bare Al(111) slab, one impact of a neutral 25 eV Ar atom, normal incidence, aimed 0.1 Å from the topmost Al atom, impact parameters 0.10 Å to top-layer Al and 1.54 Å to Al lying 2.5 Å below the top, slab temperature 0 K | r2SCAN molecular dynamics (remark: not checked against measurements; one trajectory, not a mean) | number of original slab bonds still broken between the remaining atoms after relaxation: 19 | number of new bonds in the slab between the atoms that remain, after relaxing: 5
bare Mo(110) slab, one impact of a neutral 75 eV Ar atom, normal incidence, aimed at a point 0.1 Å from the middle of the widest gap between the top atoms, trajectory passing 1.56 Å and 1.72 Å from two topmost Mo atoms, slab at 0 K | r2SCAN molecular dynamics (remark: not checked against measurements; an atom ended towards the impact's periodic image; a longer run might end differently; not converged with the k-mesh; one trajectory, not a mean) | number of original slab bonds still broken between the remaining atoms after relaxation: 9 | number of new bonds in the slab between the atoms that remain, after relaxing: 3